DFT results

Crystal & System & Theory & Remark & Most stable charge state [e] \\
\hline
Co_i in amorphous Ga$_2$O$_3$ & Fermi level at mid-gap & HSE06 on r2SCAN geometries & not checked against measurements; a learned potential made the glass; this method may prefer other sites & 2 \\